## the aqueous cleavage of the Si-O bond of Si(OSiH3)3-OSiH3 (a cluster model of SiO2) by F⁻, 3 further explicit waters, etchant at 1 mol/L, associative path
ωB97M-V/C-PCM//B3LYP-D4 results
remark: this method missed its lab check
free energy of the pre-reaction complex with respect to the isolated reactants at 25 °C: 50.3 kJ/mol
free energy ΔG of the reaction intermediate referenced to infinitely separated reactants (adduct, 25 °C): 27.4 kJ/mol
relative free energy of TS2 at 25 °C (Si-O cleavage, separated reactants taken as zero): 79.2 kJ/mol
Gibbs free energy of the product complex relative to the separated reactants at 25 °C: 33.3 kJ/mol

## the aqueous cleavage of the Si-Si bond of SiH2(OH)-SiH3 (a cluster model of silicon) by HF, 3 further explicit waters, etchant at 1 mol/L, associative path
ωB97M-V/SMD//B3LYP-D4 results
remark: this method missed its lab check
free energy of the pre-reaction complex with respect to the isolated reactants at 25 °C: 21.8 kJ/mol
free-energy difference at 25 °C (first intermediate, an adduct, minus separated reactants): 56.3 kJ/mol
relative Gibbs energy of TS2 (Si-Si cleavage, 25 °C, separated reactants = 0): 82.5 kJ/mol
ΔG(separated reactants → Int2) at 25 °C, with the bond cleaved and a new substituent on the central atom: 71.9 kJ/mol
Gibbs free energy of the product complex relative to the separated reactants at 25 °C: -105.4 kJ/mol

## aqueous cleavage of the Si-O bond of Si(CH3)3-OSi(OH)3 (a cluster model of a silylated oxide or low-k film) by H3PO4 with H3O⁺, with 3 extra waters treated explicitly, 1 mol L⁻¹ preassembled etchant, direct pathway involving no adduct
PBE0-D3(BJ)/SMD//B3LYP-D4 results
remark: this method missed its lab check
free energy of the pre-reaction complex with respect to the isolated reactants at 25 °C: 11.8 kJ/mol
relative free energy of the TS (Si-O formation, Si-O cleavage and 2 H transfers, separated reactants = 0, 25 °C): 100.0 kJ/mol
Gibbs free energy of the product complex relative to the separated reactants at 25 °C: -0.6 kJ/mol

## aqueous-phase reaction of F⁻ with Si(GeH3)2(SiH3)-H (SiGe cluster model) that breaks the Si-H bond, 3 additional explicit water molecules, 1 M etchant, associative mechanism
LC-ωPBE-D3(BJ)/SMD//B3LYP-D4 results
remark: this method missed its lab check
free energy of the pre-reaction complex with respect to the isolated reactants at 25 °C: 36.2 kJ/mol
ΔG‡(TS1) vs. separated reactants (Si–F formation, 25 °C): 67.9 kJ/mol
free energy ΔG of the reaction intermediate referenced to infinitely separated reactants (adduct, 25 °C): 64.5 kJ/mol
ΔG(TS2, Si–H cleavage + H transfer) vs. separated reactants at 25 °C: 135.5 kJ/mol
Gibbs free energy of the product complex relative to the separated reactants at 25 °C: 13.3 kJ/mol

## H3O⁺-promoted hydrolysis of the Si–O bond in the Ga silicate model cluster Si(OH)3-OGa(OH)2(H2O) in water, 3 additional explicit water molecules, 1 M etchant, associative mechanism
LC-ωPBE-D3(BJ)/SMD//B3LYP-D4 results
remark: this method missed its lab check; includes the metal's uptake of water; the metal may hold too few waters; forms with a further bridge, which can be much lower, were left out
free energy of the pre-reaction complex with respect to the isolated reactants at 25 °C: -5.0 kJ/mol
free-energy difference at 25 °C (first intermediate, an adduct, minus separated reactants): 53.7 kJ/mol
G(TS2) − G(separated reactants) for H transfer at 25 °C: 51.5 kJ/mol
Gibbs free energy of the second intermediate (adduct) relative to the separated reactants at 25 °C: 42.2 kJ/mol
Gibbs free energy change from the isolated reactants to transition state 3 (silicon–oxygen bond scission) at 25 °C: 49.8 kJ/mol
Gibbs free energy of the product complex relative to the separated reactants at 25 °C: 12.2 kJ/mol

## aqueous cleavage of the Si-O bond of SiH2(OH)-OSiH3 (a cluster model of hydrogen silsesquioxane) by water (helped by H3PO4), 3 additional explicit water molecules, 1 M etchant, associative mechanism
PBE0-D3(BJ)/SMD//B3LYP-D4 results
remark: this method missed its lab check
free energy of the pre-reaction complex with respect to the isolated reactants at 25 °C: 24.1 kJ/mol
ΔG‡(TS1) vs. separated reactants (Si–O formation, 25 °C): 50.0 kJ/mol
free energy ΔG of the reaction intermediate referenced to infinitely separated reactants (adduct, 25 °C): 49.5 kJ/mol
Gibbs free energy of TS2 (Si–O bond cleavage with 4 H transfers) relative to the separated reactants at 25 °C: 64.7 kJ/mol
Gibbs free energy of the product complex relative to the separated reactants at 25 °C: 33.5 kJ/mol

## aqueous cleavage of the Al-O bond of [Al(OH)3-OSi(OH)3]⁻ (a cluster model of a silicate of Al) by acid hydrolysis with H3O⁺, 3 more waters included explicitly, 1 mol dm⁻³ etchant, proceeds by hydrolysis
PBE0-D3(BJ)/SMD//B3LYP-D4 results
remark: this method missed its lab check; includes the metal's uptake of water; the metal may hold too few waters; forms with a further bridge, which can be much lower, were left out
free energy of the pre-reaction complex with respect to the isolated reactants at 25 °C: -28.7 kJ/mol
ΔG_TS relative to the free reactants for Al–O bond scission at 25 °C: 18.3 kJ/mol
Gibbs free energy of the product complex relative to the separated reactants at 25 °C: -6.2 kJ/mol

## P–O bond cleavage in PO(OH)2-OSi(OH)3 (a cluster model of phosphosilicate glass) by HF2⁻ in aqueous solution, 3 additional explicit water molecules, 1 M etchant, associative mechanism
r2SCAN-D4/SMD//B3LYP-D4 results
remark: this method missed its lab check
free energy of the pre-reaction complex with respect to the isolated reactants at 25 °C: -41.7 kJ/mol
G_rel of the P–F bond-forming, H-transfer transition state TS1 (25 °C, zero at separated reactants): 68.3 kJ/mol
free energy ΔG of the reaction intermediate referenced to infinitely separated reactants (adduct, 25 °C): 50.0 kJ/mol
Gibbs free energy of TS2 (P–O bond cleavage with 3 H transfers) relative to the separated reactants at 25 °C: 64.2 kJ/mol
Gibbs free energy of the product complex relative to the separated reactants at 25 °C: -38.0 kJ/mol

## breaking of the Si–F bond in Si(OH)3-F by aqueous OH⁻, 3 additional explicit water molecules, 1 M etchant, associative mechanism
ωB97M-V/C-PCM//B3LYP-D4 results
remark: this method missed its lab check
free energy of the pre-reaction complex with respect to the isolated reactants at 25 °C: -30.5 kJ/mol
Gibbs free energy of the first transition state (Si-O bond formation and 2 H transfers) relative to the separated reactants at 25 °C: 16.7 kJ/mol
free energy ΔG of the reaction intermediate referenced to infinitely separated reactants (adduct, 25 °C): -26.4 kJ/mol
relative free energy of TS2 at 25 °C (Si-F cleavage, separated reactants taken as zero): -12.1 kJ/mol
Gibbs free energy of the product complex relative to the separated reactants at 25 °C: -46.5 kJ/mol

## aqueous cleavage of the Si-Si bond of SiH(OH)-SiH2 in the ring SiH(OH)(SiH2)3 (a cluster model of amorphous silicon) by HF, 3 additional explicit water molecules, 1 M etchant, associative mechanism
LC-ωPBE-D3(BJ)/SMD//B3LYP-D4 results
remark: this method missed its lab check
free energy of the pre-reaction complex with respect to the isolated reactants at 25 °C: 20.0 kJ/mol
G_rel of the Si–F bond-forming, H-transfer transition state TS1 (25 °C, zero at separated reactants): 57.0 kJ/mol
free-energy difference at 25 °C (first intermediate, an adduct, minus separated reactants): 46.0 kJ/mol
relative Gibbs energy of TS2 (Si-Si cleavage, 25 °C, separated reactants = 0): 65.2 kJ/mol
ΔG(separated reactants → Int2) at 25 °C, with the bond cleaved and a new substituent on the central atom: 29.0 kJ/mol
Gibbs free energy of the product complex relative to the separated reactants at 25 °C: -128.6 kJ/mol

## the aqueous cleavage of the Si-N bond of Si(NH2)F2-NHSiH3 (a cluster model of silicon nitride) by HF with H3O⁺, 3 further explicit waters, etchant at 1 mol/L, its parts already together, associative path
PBE0-D3(BJ)/SMD//B3LYP-D4 results
remark: this method missed its lab check
free energy of the pre-reaction complex with respect to the isolated reactants at 25 °C: 13.8 kJ/mol
G_rel of the Si–O bond-forming, H-transfer transition state TS1 (25 °C, zero at separated reactants): 28.4 kJ/mol
free-energy difference at 25 °C (first intermediate, an adduct, minus separated reactants): -18.8 kJ/mol
free energy of the second transition state (3 hydrogen transfers) with respect to the isolated reactants at 25 °C: -17.0 kJ/mol
Gibbs free energy of the second intermediate (adduct) relative to the separated reactants at 25 °C: -23.2 kJ/mol
ΔG‡ for H transfer via TS3 measured from the separated reactants at 25 °C: -21.9 kJ/mol

## aqueous cleavage of the Sb-O bond of Sb(OH)2-OSb(OH)2 (a cluster model of the native oxide of a III-V compound of Sb) by HF2⁻, 3 additional explicit water molecules, 1 M etchant, associative mechanism
LC-ωPBE-D3(BJ)/SMD//B3LYP-D4 results
remark: this method missed its lab check
free energy of the pre-reaction complex with respect to the isolated reactants at 25 °C: 17.1 kJ/mol
G_rel of the Sb–F bond-forming, H-transfer transition state TS1 (25 °C, zero at separated reactants): 32.5 kJ/mol
free-energy difference at 25 °C (first intermediate, an adduct, minus separated reactants): 25.7 kJ/mol
free energy of the second transition state (2 hydrogen transfers) with respect to the isolated reactants at 25 °C: 30.8 kJ/mol
Gibbs free energy of the second intermediate (adduct) relative to the separated reactants at 25 °C: 21.0 kJ/mol
Gibbs free energy of the product complex relative to the separated reactants at 25 °C: 0.9 kJ/mol

## the aqueous cleavage of the In-O bond of In(OH)2(H2O)-OIn(OH)2(H2O) (a cluster model of In2O3) by water (helped by NH3), 3 further explicit waters, etchant at 1 mol/L, hydrolysis
r2SCAN-D4/SMD//B3LYP-D4 results
remark: this method missed its lab check; includes the metal's uptake of water; the metal may hold too few waters; forms with a further bridge, which can be much lower, were left out
free energy of the pre-reaction complex with respect to the isolated reactants at 25 °C: -58.8 kJ/mol
ΔG_TS relative to the free reactants for In–O bond scission at 25 °C: -20.0 kJ/mol
Gibbs free energy of the product complex relative to the separated reactants at 25 °C: -27.6 kJ/mol

## the aqueous cleavage of the Ge-H bond of GeH(GeH3)2-H (a cluster model of germanium) by OH⁻ with N(CH3)4⁺, 3 further explicit waters, etchant at 1 mol/L, its parts already together, direct path with no adduct
ωB97M-V/SMD//B3LYP-D4 results
remark: this method missed its lab check
free energy of the pre-reaction complex with respect to the isolated reactants at 25 °C: 20.4 kJ/mol
Gibbs free energy change from the separated reactants to the bond-cleaved intermediate bearing a new group on the central atom at 25 °C: 108.9 kJ/mol
Gibbs free energy of the product complex relative to the separated reactants at 25 °C: 12.1 kJ/mol

## Ga-P hydrolysis step in acidic wet etching of GaP (modeled by the Ga(OH)2(H2O)-PH2 cluster) with aqueous H3O⁺, 2 more waters included explicitly, 1 mol dm⁻³ etchant, proceeds by hydrolysis
ωB97M-V/SMD//B3LYP-D4 results
remark: this method missed its lab check; includes the metal's uptake of water; the metal may hold too few waters
free energy of the pre-reaction complex with respect to the isolated reactants at 25 °C: -27.1 kJ/mol
Gibbs energy of the first transition state relative to the separated reactants (3 H transfers, 25 °C): 43.5 kJ/mol
Gibbs free energy of the product complex relative to the separated reactants at 25 °C: -20.1 kJ/mol

## breaking of the Ge–H bond in GeF3-H by aqueous HF2⁻, 3 additional explicit water molecules, 1 M etchant, associative mechanism
PBE0-D3(BJ)/SMD//B3LYP-D4 results
remark: this method missed its lab check
free energy of the pre-reaction complex with respect to the isolated reactants at 25 °C: 32.1 kJ/mol
free-energy difference at 25 °C (first intermediate, an adduct, minus separated reactants): -16.4 kJ/mol
G(TS2) − G(separated reactants) for the Ge–F bond-forming and H-transfer step at 25 °C: -2.6 kJ/mol
Gibbs free energy of the second intermediate (adduct) relative to the separated reactants at 25 °C: -11.6 kJ/mol
Gibbs energy of the third transition state relative to the separated reactants (Ge-H breaks and H transfer, 25 °C): 40.4 kJ/mol
Gibbs free energy of the product complex relative to the separated reactants at 25 °C: -58.8 kJ/mol

## the aqueous cleavage of the Si-Ge bond of SiH2(GeH3)-GeH3 (a cluster model of SiGe) by HO2⁻ (keeping its O-O bond), 3 further explicit waters, etchant at 1 mol/L, associative path
ωB97M-V/C-PCM//B3LYP-D4 results
remark: this method missed its lab check
free energy of the pre-reaction complex with respect to the isolated reactants at 25 °C: 29.9 kJ/mol
ΔG‡(TS1) vs. separated reactants (Si–O formation, 25 °C): 25.8 kJ/mol
free-energy difference at 25 °C (first intermediate, an adduct, minus separated reactants): 4.0 kJ/mol
ΔG(separated reactants → Int2) at 25 °C, with the bond cleaved and a new substituent on the central atom: 18.8 kJ/mol
ΔG‡ for H transfer via TS3 measured from the separated reactants at 25 °C: 25.5 kJ/mol
Gibbs free energy of the product complex relative to the separated reactants at 25 °C: -53.5 kJ/mol

## aqueous cleavage of the B-O bond of B(OH)2-OSi(OH)3 (a cluster model of borosilicate glass) by F⁻ with NH4⁺, associative route in 1 M pre-associated etchant with 3 extra explicit solvent waters
r2SCAN-D4/SMD//B3LYP-D4 results
remark: this method missed its lab check
free energy of the pre-reaction complex with respect to the isolated reactants at 25 °C: -3.5 kJ/mol
ΔG‡(TS1) vs. separated reactants (B–F formation, 25 °C): 29.8 kJ/mol
free energy ΔG of the reaction intermediate referenced to infinitely separated reactants (adduct, 25 °C): -3.1 kJ/mol
relative free energy of TS2 at 25 °C (B-O cleavage, separated reactants taken as zero): 48.9 kJ/mol
Gibbs free energy of the product complex relative to the separated reactants at 25 °C: 1.4 kJ/mol

## Si-C bond-breaking step in wet etching of low-k SiCOH (modeled by the Si(OSiH3)(OH)2-CH3 cluster) by HF in water, 3 additional explicit water molecules, 1 M etchant, associative mechanism
ωB97M-V/C-PCM//B3LYP-D4 results
remark: this method missed its lab check
free energy of the pre-reaction complex with respect to the isolated reactants at 25 °C: 21.4 kJ/mol
Gibbs free energy of the first transition state (Si-F bond formation and 4 H transfers) relative to the separated reactants at 25 °C: 129.2 kJ/mol
free energy ΔG of the reaction intermediate referenced to infinitely separated reactants (adduct, 25 °C): 41.8 kJ/mol
ΔG(TS2) vs. separated reactants (Si–C scission, 3 H transfers, 25 °C): 170.2 kJ/mol
Gibbs free energy of the product complex relative to the separated reactants at 25 °C: -92.7 kJ/mol

## aqueous cleavage of the Si-H bond of SiH(SiH3)2-H (a cluster model of silicon) by OH⁻ with N(CH3)4⁺, associative route in 1 M pre-associated etchant with 3 extra explicit solvent waters
r2SCAN-D4/SMD//B3LYP-D4 results
remark: this method missed its lab check
free energy of the pre-reaction complex with respect to the isolated reactants at 25 °C: 26.1 kJ/mol
ΔG‡(TS1) vs. separated reactants (Si–O formation, 25 °C): 49.1 kJ/mol
free-energy difference at 25 °C (first intermediate, an adduct, minus separated reactants): 35.9 kJ/mol
ΔG(separated reactants → Int2) at 25 °C, with the bond cleaved and a new substituent on the central atom: 46.7 kJ/mol
Gibbs free energy of the product complex relative to the separated reactants at 25 °C: -55.1 kJ/mol

## aqueous-phase oxidation of Ge(SiH3)(OH)2-SiH3 (a cluster representing SiGe) at the Ge-Si bond by the HO2⁻ ion, no additional explicit water molecules, 1 M etchant, stepwise oxidation
DLPNO-CCSD(T)/CBS//B3LYP-D4 plus ωB97M-V/SMD solvation results
remark: this method missed its lab check; with so few waters the separated reactants lie too high, so the etchant seems too reactive
free energy of the pre-reaction complex with respect to the isolated reactants at 25 °C: -7.7 kJ/mol
ΔG‡(TS1) vs. separated reactants (Si–O formation, 25 °C): 5.4 kJ/mol
free energy ΔG of the first reaction intermediate (scissile bond intact) relative to the separate reactants at 25 °C: -40.0 kJ/mol
free energy of INT2 (bond broken, no replacement group bound) with respect to the isolated reactants at 25 °C: -46.5 kJ/mol
Gibbs energy of the third transition state relative to the separated reactants (Ge-O forms and O-O breaks, 25 °C): -15.0 kJ/mol
Gibbs free energy of the product complex relative to the separated reactants at 25 °C: -482.0 kJ/mol

## aqueous-phase oxidation of the germanium–hydrogen bond of GeH(GeH3)2-H, a cluster representing germanium, by peroxyacetic acid, +3 explicit H2O, 1 M etchant, 1-step oxidation
PBE0-D3(BJ)/SMD//B3LYP-D4 results
remark: this method missed its lab check
free energy of the pre-reaction complex with respect to the isolated reactants at 25 °C: 18.8 kJ/mol
ΔG(separated reactants → TS) at 25 °C with Ge–O/H–O forming, Ge–H/O–O breaking and 2 H transferring: 96.1 kJ/mol
Gibbs free energy of the product complex relative to the separated reactants at 25 °C: -339.1 kJ/mol

## the aqueous cleavage of the Si-N bond of Si(NH2)2(OH)-NHSiH3 (a cluster model of silicon nitride) by water (helped by NH3), 3 further explicit waters, etchant at 1 mol/L, associative path
PBE0-D3(BJ)/SMD//B3LYP-D4 results
remark: this method missed its lab check
free energy of the pre-reaction complex with respect to the isolated reactants at 25 °C: 13.2 kJ/mol
G_rel of the Si–O bond-forming, H-transfer transition state TS1 (25 °C, zero at separated reactants): 50.9 kJ/mol
free-energy difference at 25 °C (first intermediate, an adduct, minus separated reactants): 47.5 kJ/mol
Gibbs free energy of the second intermediate (adduct) relative to the separated reactants at 25 °C: -2.6 kJ/mol
ΔG‡ for H transfer via TS3 measured from the separated reactants at 25 °C: 33.0 kJ/mol
Gibbs energy of the third reaction intermediate (adduct) minus the summed Gibbs energies of the individual reactants at 25 °C: 34.6 kJ/mol

## aqueous cleavage of the Si-O bond of SiH-O at a corner of the cage Si4O6, whose other corners bear H (a cluster model of hydrogen silsesquioxane) by HF2⁻, 3 additional explicit water molecules, 1 M etchant, associative mechanism
PBE0-D3(BJ)/SMD//B3LYP-D4 results
remark: this method missed its lab check
free energy of the pre-reaction complex with respect to the isolated reactants at 25 °C: 31.2 kJ/mol
free energy ΔG of the reaction intermediate referenced to infinitely separated reactants (adduct, 25 °C): 4.3 kJ/mol
relative free energy of TS2 at 25 °C (Si-O cleavage, separated reactants taken as zero): 12.0 kJ/mol
Gibbs free energy of the product complex relative to the separated reactants at 25 °C: -67.2 kJ/mol

## Si–N bond cleavage by aqueous HF2⁻ in the silicon nitride cluster model Si(NH2)3-NHSiH3, 3 additional explicit water molecules, 1 M etchant, associative mechanism
ωB97M-V/C-PCM//B3LYP-D4 results
remark: this method missed its lab check
free energy of the pre-reaction complex with respect to the isolated reactants at 25 °C: 34.1 kJ/mol
ΔG‡(TS1) vs. separated reactants (Si–F formation, 25 °C): 47.4 kJ/mol
free-energy difference at 25 °C (first intermediate, an adduct, minus separated reactants): -9.3 kJ/mol
Gibbs free energy of the second intermediate (adduct) relative to the separated reactants at 25 °C: 45.8 kJ/mol
ΔG‡ for H transfer via TS3 measured from the separated reactants at 25 °C: 57.9 kJ/mol
Gibbs energy of the third reaction intermediate (adduct) minus the summed Gibbs energies of the individual reactants at 25 °C: 25.3 kJ/mol

## aqueous Si-O scission with H3PO4 as the etching species (Si(OH)F2-OSiH3 cluster for SiO2), 3 additional explicit water molecules, 1 M etchant, associative mechanism
r2SCAN-D4/SMD//B3LYP-D4 results
remark: this method missed its lab check
free energy of the pre-reaction complex with respect to the isolated reactants at 25 °C: 4.9 kJ/mol
ΔG‡(TS1) vs. separated reactants (Si–O formation, 25 °C): 31.5 kJ/mol
free-energy difference at 25 °C (first intermediate, an adduct, minus separated reactants): 22.0 kJ/mol
Gibbs free energy of the second intermediate (adduct) relative to the separated reactants at 25 °C: 40.9 kJ/mol
Gibbs free energy change from the isolated reactants to transition state 3 (silicon–oxygen bond scission) at 25 °C: 44.2 kJ/mol
Gibbs free energy of the product complex relative to the separated reactants at 25 °C: 31.8 kJ/mol

## aqueous cleavage of the Sn-O bond of Sn(CH3)(OH)2-OSn(OH)2CH3 (a cluster model of a tin-oxo resist) by water, 3 extra explicit H2O, pure water, hydrolysis reaction
LC-ωPBE-D3(BJ)/SMD//B3LYP-D4 results
remark: this method missed its lab check; includes the metal's uptake of water; the metal may hold too few waters; forms with a further bridge, which can be much lower, were left out
free energy of the pre-reaction complex with respect to the isolated reactants at 25 °C: 4.1 kJ/mol
ΔG_TS relative to the free reactants for Sn–O bond scission at 25 °C: 20.5 kJ/mol
Gibbs free energy of the product complex relative to the separated reactants at 25 °C: 11.2 kJ/mol

## aqueous reaction of water with Si(NHSiH3)2(OH)-NHSiH3 (a model cluster for silicon nitride) that breaks the Si–N bond with the help of H2PO4⁻, 3 additional explicit water molecules, 1 M etchant, associative mechanism
r2SCAN-D4/SMD//B3LYP-D4 results
remark: this method missed its lab check
free energy of the pre-reaction complex with respect to the isolated reactants at 25 °C: 12.6 kJ/mol
ΔG‡(TS1) vs. separated reactants (Si–O formation, 25 °C): 71.5 kJ/mol
free-energy difference at 25 °C (first intermediate, an adduct, minus separated reactants): 53.3 kJ/mol
G(TS2) − G(separated reactants) for H transfer at 25 °C: 51.2 kJ/mol
Gibbs free energy of the second intermediate (adduct) relative to the separated reactants at 25 °C: 34.9 kJ/mol
Gibbs free energy of the product complex relative to the separated reactants at 25 °C: -21.7 kJ/mol

## aqueous reaction of HF2⁻ and NH4⁺ with Si(NHSiH3)2F-NHSiH3 (a model cluster for Si3N4) that breaks the Si–N bond, associative route in 1 M pre-associated etchant with 3 extra explicit solvent waters
PBE0-D3(BJ)/SMD//B3LYP-D4 results
remark: this method missed its lab check
free energy of the pre-reaction complex with respect to the isolated reactants at 25 °C: 26.7 kJ/mol
ΔG‡(TS1) vs. separated reactants (Si–F formation, 25 °C): 50.8 kJ/mol
free-energy difference at 25 °C (first intermediate, an adduct, minus separated reactants): 23.7 kJ/mol
free energy of the second transition state (2 hydrogen transfers) with respect to the isolated reactants at 25 °C: 30.3 kJ/mol
Gibbs free energy of the second intermediate (adduct) relative to the separated reactants at 25 °C: 6.4 kJ/mol
Gibbs free energy change from the isolated reactants to transition state 3 (silicon–nitrogen bond scission) at 25 °C: 28.0 kJ/mol

## oxidation of the Si–Si bond in the silicon cluster model Si(SiH3)(OH)F-SiH3 by HO2⁻ in aqueous solution, multistep oxidation in 1 M etchant with 3 extra explicit solvent waters
LC-ωPBE-D3(BJ)/SMD//B3LYP-D4 results
remark: this method missed its lab check
free energy of the pre-reaction complex with respect to the isolated reactants at 25 °C: -23.9 kJ/mol
Gibbs free energy of the first transition state (Si-O bond formation and 2 H transfers) relative to the separated reactants at 25 °C: 20.2 kJ/mol
free energy ΔG of the reaction intermediate referenced to infinitely separated reactants (adduct, 25 °C): -25.4 kJ/mol
relative Gibbs energy of TS2 at 25 °C (forming Si–O, breaking Si–Si and O–O, separated reactants = 0): 10.3 kJ/mol
Gibbs free energy of the product complex relative to the separated reactants at 25 °C: -554.0 kJ/mol

## the aqueous cleavage of the Si-N bond of Si(OH)3-NH2 (a cluster model of silicon nitride) by water (helped by NH4⁺), 3 further explicit waters, etchant at 1 mol/L, associative path
ωB97M-V/SMD//B3LYP-D4 results
remark: this method missed its lab check
free energy of the pre-reaction complex with respect to the isolated reactants at 25 °C: 25.3 kJ/mol
G_rel of the Si–O bond-forming, H-transfer transition state TS1 (25 °C, zero at separated reactants): 37.7 kJ/mol
free-energy difference at 25 °C (first intermediate, an adduct, minus separated reactants): 29.9 kJ/mol
free energy of the second transition state (2 hydrogen transfers) with respect to the isolated reactants at 25 °C: 31.5 kJ/mol
Gibbs free energy of the second intermediate (adduct) relative to the separated reactants at 25 °C: -3.0 kJ/mol
Gibbs free energy change from the isolated reactants to transition state 3 (silicon–nitrogen bond scission) at 25 °C: 9.5 kJ/mol

## aqueous Si-Si cleavage reaction between HF and the Si(SiH3)F2-SiH3 cluster model of silicon, 6 additional explicit water molecules, 1 M etchant, associative mechanism
r2SCAN-D4/SMD//B3LYP-D4 results
remark: this method missed its lab check
free energy of the pre-reaction complex with respect to the isolated reactants at 25 °C: 23.4 kJ/mol
ΔG‡(TS1) vs. separated reactants (Si–F formation, 25 °C): 25.4 kJ/mol
free-energy difference at 25 °C (first intermediate, an adduct, minus separated reactants): 3.9 kJ/mol
relative Gibbs energy of TS2 (Si-Si cleavage, 25 °C, separated reactants = 0): 75.5 kJ/mol
ΔG(separated reactants → Int2) at 25 °C, with the bond cleaved and a new substituent on the central atom: 67.9 kJ/mol
Gibbs free energy of the product complex relative to the separated reactants at 25 °C: -106.6 kJ/mol